Q: What does r2SCAN give for LaAu5Si2 (Immm, #71)?
A: The unscreened plasma energy of free electrons is 4.76 eV, the least unscreened plasma energy over polarisations is 4.54 eV, the lowest plasmon is 12.03 eV, the plasmonic quality −ε1/ε2 at 633 nm is 0.18, the sunlight absorbed by an opaque piece is 43 % and the daylight through a 10 nm film is 31 %.

Task: estimate the r2SCAN+rVV10 result for KCeAgSe3 (P21/m, #11).
Answer: distance to the next valence band 0.38 eV

Q: What does r2SCAN give for Sc4FePt3 (P4/mmm, #123)?
A: The formation energy is -1.0 eV per atom.

Task: estimate the r2SCAN+U result for K2FeF6 (C2/m).
Answer: other spins edge below the valence band top 1.03 eV and other spins edge above the conduction band bottom 1.71 eV

Task: estimate the r2SCAN result for Ca2Pt4AlGe3 (P-4m2, #115).
Answer: reflectance (450 nm) 48 %, reflectance (550 nm) 57 %, reflectance (633 nm) 65 % and reflectance (650 nm) 65 %

Task: estimate the r2SCAN result for LiSr2Fe2N3 (C2/c, #15).
Answer: largest spin moment within a sphere 2.44 μB and best other order less best altermagnet -314 meV per magnetic atom

Q: What does r2SCAN give for CuTeF6 (C2/c, #15)?
A: The bulk modulus is 31 GPa.

Q: What does HSE06 give for Rb4AuI2Br (P2/m, #10)?
A: The theoretical band gap is 3.9 eV.

Q: What does r2SCAN give for LuTaO4 (P21/c)?
A: The nearest neighbours (Ta–O) is 1.90 Å and the nearest neighbours (Lu–O) is 2.17 Å.

Q: What does r2SCAN give for Au2MnAl (Fm-3m, #225)?
A: The mean Bader charge (Au) is -1.36 e, the mean Bader charge (Mn) is 0.97 e and the mean Bader charge (Al) is 1.75 e.

Q: What does r2SCAN+U+rVV10 give for Rb2KVI6 (R-3, #148)?
A: The site moments (V) is 2.00 μB.

Q: What does r2SCAN give for Sc5Ru3 (P4/mmm)?
A: The electrons per atom (filled shells, Sc 3d) is 1.8, the band centre from the Fermi level (filled shells, Sc 3d) is -1.81 eV, the electrons per atom (filled shells, Ru 4d) is 7.5 and the band centre from the Fermi level (filled shells, Ru 4d) is -2.10 eV.

Q: What does r2SCAN+rVV10 give for Bi2AlSe2BrCl4 (P-1, #2)?
A: The hole mass (along b) is 0.58 m_e and the hole mass (at 12° from the normal to the bc plane) is 0.74 m_e.

Q: What does r2SCAN give for Ca2TaNbN4 (P2/m)?
A: The elastic constant (C44) is 149 GPa, the elastic constant (C55) is 148 GPa, the elastic constant (C66) is 161 GPa, the elastic constant (C15) is -20.7 GPa, the elastic constant (C25) is 22.0 GPa and the elastic constant (C35) is 0.2 GPa.

Q: What does r2SCAN + SOC give for RhSi3P2 (P1, #1)?
A: The valence spin splitting is 14 meV, the conduction spin splitting is 0.00 meV and the conduction spin splitting coefficient α is 0.08 eV Å.

Q: What does r2SCAN+rVV10 give for ordered AgAlTe1.5S0.5 (C2, #5)?
A: The field gradient Vzz (S) is -5.23 ×10²¹ V/m², the field gradient's asymmetry (S) is 0.69, the quadrupole coupling size (S) is 8.77 MHz and the highest NQR line (S) is 4.72 MHz.

Q: What does r2SCAN give for MoNi2Au (P4/mmm)?
A: The theoretical band gap is 0.0 eV.

Q: What does r2SCAN shifted to the HSE06 gap give for Tl2BaZnF6 (R-3, #148)?
A: The refractive index at long wavelengths is 1.73, the electronic permittivity is 2.99, the refractive index at 589 nm is 1.76, the birefringence at long wavelengths is 0.025, the birefringence at 589 nm is 0.028 and the Abbe number is 34.

Q: What does r2SCAN+rVV10 give for PdSe4S2Br2 (P-1, #2)?
A: The distance to the next valence band is 0.14 eV.

Task: estimate the r2SCAN result for the 193Ir Mössbauer spectrum of La5IrIn2 (Pbam).
Answer: isomer shift against Ir metal (Ir) 3.13 mm/s

Q: What does r2SCAN give for Na5TcO4F2 (Amm2, #38)?
A: The electron mass (along a) is 3.5 m_e, the electron mass (along b) is 5.8 m_e and the electron mass (along c) is 5.9 m_e.

Q: What does r2SCAN give for TaW4Si10 (I4/mmm, #139)?
A: The volume is 14 Å³ per atom.

Q: What does r2SCAN give for CaRuSb (P4/nmm, #129)?
A: The resistivity times mean free path along worst axis is 31.6 ×10⁻¹⁶ Ω m².

Task: estimate the r2SCAN result for ScNb3S6 (P6322).
Answer: volume 19 Å³ per atom

Q: What does r2SCAN give for SrY2S4 (Pnma)?
A: The electrons per atom (filled shells, Y 4d) is 1.7, the electrons per atom (filled shells, S 3p) is 5.0 and the band centre from the valence band top (filled shells, S 3p) is -1.79 eV.

Task: estimate the r2SCAN result for Ce6N5 (C2/m, #12).
Answer: formation energy -1.5 eV per atom

Q: What does r2SCAN give for Ba2AgGa4Sn3 (P-4m2, #115)?
A: The mean Bader charge (Ba) is 1.27 e, the mean Bader charge (Ag) is -0.50 e, the mean Bader charge (Ga) is -0.21 e and the mean Bader charge (Sn) is -0.41 e.

Q: What does r2SCAN+U give for Rb2NpCl8 (C2/m, #12)?
A: The formation energy is -1.8 eV per atom.

Task: estimate the r2SCAN result for ScAu2 (I4/mmm, #139).
Answer: reflectance (450 nm) 49 %, reflectance (550 nm) 54 %, reflectance (633 nm) 48 % and reflectance (650 nm) 47 %

Task: estimate the HSE06 result for FeAlTiO5 (Cmc21).
Answer: sizes of the largest moments within atomic spheres (Fe) 3.92 μB and sizes of the largest moments within atomic spheres (O) 0.14 μB

Q: What does r2SCAN give for Pb2HgNpO8 (Cmmm, #65)?
A: The electrons per atom (filled shells, Np 6d) is 1.6, the band centre from the valence band top (filled shells, Np 6d) is -3.63 eV, the electrons per atom (filled shells, Np 5f) is 3.6, the band centre from the valence band top (filled shells, Np 5f) is -1.58 eV, the electrons per atom (filled shells, O 2p) is 4.7 and the band centre from the valence band top (filled shells, O 2p) is -2.48 eV.

Task: estimate the r2SCAN result for VGaAl2 (I-4m2, #119).
Answer: interband ε2 (3 eV) 21 and interband ε2 (5 eV) 23